Y6NiBi2 (P-62m) by r2SCAN+rVV10 => electron occupation of the 6p subshell per bismuth atom 3.8, bismuth 6p band centre (filled states only, Fermi level at zero) -3.11 eV
Ti3Te4Se2 (#156) by r2SCAN+rVV10 => electron occupation of the 3d subshell per titanium atom 2.8, titanium 3d band centre (filled states only, Fermi level at zero) -2.63 eV, electron occupation of the 5s subshell per tellurium atom 1.8, tellurium 5s band centre (filled states only, Fermi level at zero) -11.23 eV, electron occupation of the 5p subshell per tellurium atom 4.3, tellurium 5p band centre (filled states only, Fermi level at zero) -2.81 eV
Sc2FePt3Si4 (P-4m2) by r2SCAN meta-GGA => electron occupation of the 3d subshell per scandium atom 1.8, scandium 3d band centre (filled states only, Fermi level at zero) -2.26 eV, electron occupation of the 3d subshell per iron atom 6.8, iron 3d band centre (filled states only, Fermi level at zero) -2.42 eV, electron occupation of the 5d subshell per platinum atom 8.9, platinum 5d band centre (filled states only, Fermi level at zero) -4.85 eV
WGeAs (#12) by r2SCAN meta-GGA => electron occupation of the 5d subshell per tungsten atom 5.1, tungsten 5d band centre (filled states only, Fermi level at zero) -2.65 eV, electron occupation of the 4s subshell per germanium atom 1.4, germanium 4s band centre (filled states only, Fermi level at zero) -8.55 eV, electron occupation of the 4p subshell per germanium atom 2.7, germanium 4p band centre (filled states only, Fermi level at zero) -3.31 eV
C12H14CoLiN10O2 (#15) by r2SCAN+rVV10 => electron occupation of the 2p subshell per nitrogen atom 3.6, band center ε_2p − E_VBM of occupied N states -3.38 eV, electron occupation of the 1s subshell per hydrogen atom 0.5, band center ε_1s − E_VBM of occupied H states -6.72 eV
huntite-type thulium aluminium borate by r2SCAN meta-GGA => electron occupation of the 2p subshell per oxygen atom 5.0, band center ε_2p − E_VBM of occupied O states -2.96 eV
La2PtZn4Ge3 (#115) by r2SCAN meta-GGA => electron occupation of the 3d subshell per zinc atom 9.9, zinc 3d band centre (filled states only, Fermi level at zero) -7.76 eV, electron occupation of the 4s subshell per germanium atom 1.5, germanium 4s band centre (filled states only, Fermi level at zero) -9.01 eV, electron occupation of the 4p subshell per germanium atom 3.5, germanium 4p band centre (filled states only, Fermi level at zero) -3.15 eV
CsCo2As2 (#139) by r2SCAN meta-GGA => electron occupation of the 4p subshell per arsenic atom 3.8, arsenic 4p band centre (filled states only, Fermi level at zero) -3.89 eV
Na5H7Se4O18 (#2) by r2SCAN meta-GGA => electron occupation of the 1s subshell per hydrogen atom 0.4, band center ε_1s − E_VBM of occupied H states -6.47 eV, electron occupation of the 4p subshell per selenium atom 1.4, band center ε_4p − E_VBM of occupied Se states -5.11 eV, electron occupation of the 2p subshell per oxygen atom 4.9, band center ε_2p − E_VBM of occupied O states -2.16 eV
BaSrNiIr (R3m) by r2SCAN+rVV10 => electron occupation of the 5p subshell per barium atom 6.0, barium 5p band centre (filled states only, Fermi level at zero) -13.65 eV, electron occupation of the 3d subshell per nickel atom 8.9, nickel 3d band centre (filled states only, Fermi level at zero) -1.63 eV, electron occupation of the 5d subshell per iridium atom 8.5, iridium 5d band centre (filled states only, Fermi level at zero) -2.20 eV
Ni(NH3)4(SCN)2 (#12) by r2SCAN+rVV10 => electron occupation of the 3d subshell per nickel atom 8.3, band center ε_3d − E_VBM of occupied Ni states -1.50 eV, electron occupation of the 2p subshell per carbon atom 2.1, band center ε_2p − E_VBM of occupied C states -4.61 eV, electron occupation of the 2p subshell per nitrogen atom 4.1, band center ε_2p − E_VBM of occupied N states -5.50 eV
LiMg4Ru2H13 (#194) by r2SCAN meta-GGA => electron occupation of the 4d subshell per ruthenium atom 7.9, band center ε_4d − E_VBM of occupied Ru states -1.29 eV, electron occupation of the 1s subshell per hydrogen atom 1.4, band center ε_1s − E_VBM of occupied H states -3.01 eV